- SrV$_{4}$O$_{10}$ (space group P$\bar{1}$, No. 2), $\mathrm{Na_{V}}$ (site 2 of 4), on 1 of 8 sublattice sites: r2SCAN+D3(BJ)-ATM ΔE$_{sub}$ 6.02 eV
- Co$_{2}$B (space group I4/mcm, No. 140), $\mathrm{Au_{Co}}$, on 1 of 16 sublattice sites: MACE-MPA-0 (machine-learned potential) ΔE$_{sub}$ 2.00 eV
- Zn$_{3}$Ga$_{2}$Ge$_{3}$N$_{8}$ (space group P$\bar{4}$, No. 81), $\mathrm{P_{N}}$ (next to 1 Ga, 2 Ge and 1 Zn), on 1 of 16 sublattice sites: SevenNet-0 (machine-learned potential) ΔE$_{sub}$ 2.43 eV
- Sn2Si3C2Ge3 (space group C2), Fe substituting for Sn, 1 in 6: SCAN+rVV10 (remark: doubtful: it includes the strain energy of another functional's geometry) ΔE$_{sub}$ 0.37 eV
- Nb$_{2}$C (space group P$\bar{3}$m1, No. 164), $\mathrm{Au_{Nb}}$, on 1 of 18 sublattice sites: r2SCAN meta-GGA ΔE$_{sub}$ 2.54 eV
- B2 IrAl, $\mathrm{Pt_{Al}}$, on 1 of 16 sublattice sites: r2SCAN meta-GGA ΔE$_{sub}$ 2.99 eV
- Nb3Al2C (space group P4132), As substituting for Al, 1 in 8: r2SCAN meta-GGA (remark: doubtful) ΔE$_{sub}$ 0.78 eV
- Bi$_{3}$Sb$_{3}$Se$_{2}$Te$_{7}$ (space group Cm, No. 8), $\mathrm{P_{Se}}$ (next to 1 Bi and 2 Sb), on 1 of 6 sublattice sites: r2SCAN+D3(BJ) ΔE$_{sub}$ 1.29 eV
- Cu$_{2}$GaAlTe$_{4}$ (space group I$\bar{4}$, No. 82), $\mathrm{Sn_{Al}}$, on 1 of 4 sublattice sites: GGA-PBEsol ΔE$_{sub}$ 1.25 eV
- SrPt$_{4}$Ga$_{2}$Al (space group R$\bar{3}$m, No. 166), $\mathrm{Ca_{Sr}}$, on 1 of 4 sublattice sites: mBEEF (remark: doubtful: it includes the strain energy of another functional's geometry) ΔE$_{sub}$ 0.00 eV
- Sr$_{2}$MgGa$_{3}$Sn$_{4}$ (space group C222, No. 21), $\mathrm{Bi_{Sn}}$ (site 1 of 3), on 1 of 12 sublattice sites: vdW-DF-cx (remark: doubtful: it includes the strain energy of another functional's geometry) ΔE$_{sub}$ 0.25 eV
- Nb5W2Mo5 (space group C2/m), V substituting for Nb (next to 6 Mo, 6 Nb and 2 W), 1 in 15: rev-vdW-DF2 (remark: doubtful: it includes the strain energy of another functional's geometry) ΔE$_{sub}$ 0.11 eV
- ScZr$_{3}$Co$_{8}$ (space group R3m, No. 160), $\mathrm{Lu_{Sc}}$, on 1 of 4 sublattice sites: GGA-PBEsol ΔE$_{sub}$ 0.35 eV
- TaNb$_{2}$N$_{3}$ (space group Imm2, No. 44), vanadium-for-niobium substitution (site 2 of 2), on 1 of 8 sublattice sites: r2SCAN meta-GGA ΔE$_{sub}$ 0.34 eV
- MAX-phase V$_{2}$GaC, $\mathrm{As_{Ga}}$, on 1 of 8 sublattice sites: PET-OMat-S (machine-learned potential) ΔE$_{sub}$ -0.01 eV
- Ag$_{2}$Te$_{2}$Se (space group P$\bar{1}$, No. 2), $\mathrm{Pb_{Ag}}$ (next to 3 Ag and 5 Te), on 1 of 12 sublattice sites: r2SCAN meta-GGA (remark: doubtful: it includes the strain energy of another functional's geometry) ΔE$_{sub}$ -0.20 eV
- Ca$_{3}$SiO$_{5}$ (space group P6$_{3}$mc, No. 186), $\mathrm{Al_{Si}}$, on 1 of 4 sublattice sites: r2SCAN meta-GGA (remark: doubtful) ΔE$_{sub}$ 1.98 eV
- ordered InP$_{0.4}$Sb$_{0.6}$ (space group Cm, No. 8), $\mathrm{Pb_{In}}$ (site 3 of 5), on 1 of 15 sublattice sites: DFT-LDA (remark: doubtful: it includes the strain energy of another functional's geometry) ΔE$_{sub}$ 1.01 eV
- RhPd$_{3}$ (space group I4/mmm, No. 139), $\mathrm{Pt_{Pd}}$ (site 1 of 2), on 1 of 24 sublattice sites: r2SCAN meta-GGA (remark: doubtful) ΔE$_{sub}$ -0.16 eV
- AlNbO$_{4}$ (space group P2, No. 3), $\mathrm{P_{O}}$ (site 4 of 6), on 1 of 24 sublattice sites: HSE06 hybrid DFT ΔE$_{sub}$ 5.99 eV
- La$_{3}$BiO (space group R$\bar{3}$m, No. 166), $\mathrm{Ge_{Bi}}$, on 1 of 7 sublattice sites: optPBE-vdW (remark: doubtful: it includes the strain energy of another functional's geometry) ΔE$_{sub}$ 0.35 eV
- CaAl$_{2}$B$_{2}$O$_{7}$ (space group R32, No. 155), $\mathrm{In_{Al}}$, on 1 of 8 sublattice sites: GGA-PBEsol ΔE$_{sub}$ 4.53 eV
- AgCuHgGeTe$_{4}$ (space group I$\bar{4}$, No. 82), $\mathrm{Ga_{Hg}}$, on 1 of 5 sublattice sites: GGA-PBEsol (remark: doubtful) ΔE$_{sub}$ -0.05 eV
- ScInTe2 (space group R3m), Bi substituting for Te (site 1 of 2), 1 in 14: PET-OMat-S (machine-learned potential) ΔE$_{sub}$ 1.62 eV
- TaIr (space group Pmma), W substituting for Ir (site 1 of 2), 1 in 12: r2SCAN+D3(BJ)+SOC (remark: doubtful: it includes the strain energy of another functional's geometry) ΔE$_{sub}$ 1.88 eV
- HfTaNbC3 (space group P4mm), W substituting for Ta (site 2 of 2), 1 in 8: HSE06 hybrid DFT ΔE$_{sub}$ 2.03 eV
- Ti$_{3}$TaAl$_{4}$ (space group P4/mmm, No. 123), $\mathrm{Si_{Al}}$ (next to 4 Al and 8 Ti), on 1 of 16 sublattice sites: GGA-PBEsol ΔE$_{sub}$ -0.57 eV
- La$_{4}$Te$_{7}$ (space group Cmm2, No. 35), $\mathrm{Br_{Te}}$ (5-fold site), on 1 of 21 sublattice sites: GGA-PBEsol (remark: doubtful) ΔE$_{sub}$ -0.50 eV
- Ti$_{6}$Ga$_{2}$N (space group P4/mmm, No. 123), $\mathrm{Si_{Ga}}$, on 1 of 8 sublattice sites: PET-OMat-S (machine-learned potential) ΔE$_{sub}$ -0.37 eV
- WTi$_{3}$C$_{4}$ (space group I4/mmm, No. 139), vanadium-for-tungsten substitution, on 1 of 4 sublattice sites: SevenNet-l3i5 (machine-learned potential) ΔE$_{sub}$ -0.42 eV
- NbCo$_{2}$Cu (space group Fm$\bar{3}$m, No. 225), $\mathrm{Au_{Cu}}$, on 1 of 8 sublattice sites: HSE06 hybrid DFT ΔE$_{sub}$ 0.57 eV
- BeZn4S5 (space group I-4m2, tetragonal), B at the Zn position (site 2 of 2), on 1 of 20 sublattice sites: r2SCAN meta-GGA ΔE$_{sub}$ 4.08 eV